Crystal  Case  Theory  Remark  log10 of the uptake rate on oxidised Cu over that on SiO2 at 150 °C  log10 of the uptake rate on oxidised Cu over that on SiO2 at 250 °C  log10 of the uptake rate on oxidised Cu over that on SiO2 at 350 °C
(100)-oriented Cu2O carrying 5.6 OH/nm² in bridge sites (simulating copper's native oxide) relative to an amorphous SiO2 substrate carrying 4.1 OH/nm²  initial uptake of methoxo(methyl)bis(methylcyclopentadienyl)hafnium with no inhibitor, precursor pressure of 10 Pa  transition-state theory on optB88-vdW//r²SCAN+rVV10 (no better than guessing on published processes)  r2SCAN+rVV10 missed its lab check on sticking probabilities; first steps on ideal surfaces, not a film's selectivity; one patch of a glass that a learned potential made; the reference surface relaxed to a lower form; the slab has a lower form; this approach missed its lab check on selectivity  -2.0  -3.2  -4.0